Simulation summary

formula, space group, theory, result
Ni9FeHf2, P4/mmm, DFT-r2SCAN, density 10.82 g/cm³; mean distance to the nearest neighbour 2.526 Å; lattice constant a 3.651 Å; lattice constant c 10.83 Å; mean distance from the Hf site to its 12 nearest neighbours 2.605 Å
MnMoTaV, P4_2/mmc, DFT-PBEsol, density 11.28 g/cm³; mean distance to the nearest neighbour 2.636 Å; lattice constant a 4.296 Å; lattice constant c 6.109 Å; mean distance from the Ta site to its 8 nearest neighbours 2.636 Å
MoNbO5, Pmma, DFT-r2SCAN, density 5.166 g/cm³; mean distance to the nearest neighbour 1.898 Å; lattice constant a 7.448 Å; lattice constant b 3.812 Å; lattice constant c 6.087 Å; mean distance from the Nb site to its 6 nearest neighbours 1.976 Å
Al8PAs4Sb3, R3m, DFT-r2SCAN, density 3.794 g/cm³; mean distance to the nearest neighbour 2.489 Å; lattice constant a 4.127 Å; lattice constant c 81.15 Å; mean distance from the Al site to its 4 nearest neighbours 2.533 Å